First-principles data

At the r2SCAN level, the coherent interface of Ir(111) with Ru(0001) (1:1 surface unit cells, twist angle 0°, in-plane strain in Ru of 0.5% and 0.5%) (remark: an idealized interface) shows a shortest Ir-Ru distance across the interface of 2.68 Å.